Simulation summary

With PET-OMAD-S (machine-learned potential), we obtain for In$_2$GaAl$_3$P$_3$As$_3$ in Cm, No. 8 a cell volume per atom of 23.2 Å³ per atom.